First-principles data

DFT (PBEsol) gives C49 HfSi2 (Cmcm) a Debye temperature derived from elastic moduli of 462.2 K.